compound, space group, system, theory, remark, result
intermetallic PdAu6Cu, "P4/mmm, No. 123", "neutral O_i, 32-atom cell", vdW-DF3-opt1, -, density of states N(E) averaged over approximately E_F ± 0.4 eV 0.327 states/eV per atom
ScPdCu3Ni, R3m, -, LDA, -, density of states N(E) averaged over approximately E_F ± 0.4 eV 0.470 states/eV per atom
Sc4InN3, P63/mmc, -, LDA, -, density of states N(E) averaged over approximately E_F ± 0.4 eV 0.274 states/eV per atom
HfS2Se4Sn2, "P3m1, No. 156", "Cl_S (next to 3 Hf), 1 in 8", LDA, -, calculated energy gap between occupied and unoccupied states 0.000 eV
intermetallic LuPd2Au2, "C2/m, No. 12", -, r2SCAN, -, mean atomic volume 18 A^3/atom
CTeY3, "Cmcm, No. 63", -, PET-MAD-S 1.6 (machine-learned potential), -, mean atomic volume 24 A^3/atom
intermetallic NbIr(001), "P2_1/m, No. 11", 9.8 Å film, HSE06, -, E_vac − E_F 4.0 eV
Sr3RuC4 (strontium ruthenium carbide), "C2/m, No. 12", "(010) slab, 9.4 Å film", PBEsol, -, specific surface energy 1.2 J/m2
ScAu2Si (scandium gold silicide), "Cmcm, No. 63", "(001) slab, 6.9 Å film", PBEsol, -, mean nearest-neighbour distance 2.544 Å; film thickness (nucleus to nucleus) 5.552 Å; min. internuclear distance 2.388 Å
intermetallic Sr3Ir2Ga4(010), "C2/m, No. 12", 4.5 Å film, PBEsol, -, specific surface energy 0.9 J/m2
intermetallic MnAu7, "C2/m, No. 12", -, r2SCAN, -, density of states N(E) averaged over approximately E_F ± 0.4 eV 0.289 states/eV per atom; DOS spin polarization near E_F -1.95 %; largest on-site spin moment 4.431 μ_B
intermetallic MgInBi(110), "F-43m, No. 216", 5.0 Å film, HSE06, -, electron affinity χ 3.5 eV
AlGaNP, "P3m1, No. 156", -, LDA, -, calculated energy gap between occupied and unoccupied states 0.000 eV
Ni7Cu3, C2/m, "(100) surface, 12.3 Å film", LDA, doubtful: it includes the strain energy of another functional's geometry, specific surface energy 3.0 J/m2
At6Fr2Th, "Fm-3m, No. 225", "Se_At, 1 in 24", r2SCAN, -, a-axis length 12.44 Å; mean dopant–nearest-neighbour distance 2.721 Å; change in average atomic volume -1.617 %
RbBa2TaO5 (rubidium barium tantalum oxide), "Immm, No. 71", "(100) slab, 8.1 Å film", r2SCAN, -, ionization energy 3.5 eV
Ga3NPSb(100), "Imm2, No. 44", 7.3 Å film, r2SCAN, -, mean nearest-neighbour distance 2.192 Å; film thickness (nucleus to nucleus) 6.122 Å; min. internuclear distance 1.910 Å
intermetallic Ti2Sn(001), "Cmcm, No. 63", 8.9 Å film, HSE06, doubtful: it includes the strain energy of another functional's geometry, specific surface energy 1.7 J/m2
SrCa2O3 (strontium calcium oxide), "P-3m1, No. 164", "(10-10) slab, 12.0 Å film", r2SCAN, -, calculated minimum direct band gap 0.839 eV
intermetallic RhAu8, "I4/mmm, No. 139", -, PBEsol, -, mean atomic volume 17 A^3/atom
Mg2Rh5GaB2 (magnesium rhodium gallium boride), "P4/mbm, No. 127", "Cl_B, 1 in 8", r2SCAN, -, substitution energy E_sub 4.2 eV
D019 Ir3W, -, -, BLYP, doubtful: it includes the strain energy of another functional's geometry, E_f -0.3 eV/atom
chalcopyrite copper indium telluride, -, -, vdW-DF3-opt1, -, calculated energy gap between occupied and unoccupied states 0.000 eV
Ag5Pb2O6 (silver lead oxide), "P-31m, No. 162", "Cd_Ag (3-fold site), 1 in 10", r2SCAN, -, density of states N(E) averaged over approximately E_F ± 0.4 eV 0.136 states/eV per atom